Computed values

Task: estimate the DFT (LDA) result for InAl3Sb4 (R3m) (on the lattice of GaAl3Sb4).
Answer: calculated band gap 0.8 eV

Q: What does DD-r2SCANH give for A-type Gd2O3 (remark: doubtful: the k-points may have missed a band edge, or a crossing of bands)?
A: The calculated band gap is 6.1 eV.
Measurements on Gd2O3 (Ia-3) find a band gap of 5.6 eV.

Q: What does HSE03+SOC give for CaLaPtCu (P3m1)?
A: The calculated band gap is 0.0 eV.

Q: What does PBEsol+DMFT give for Zn2AuNiSr (Cmcm, No. 63)?
A: The calculated band gap is 0.0 eV.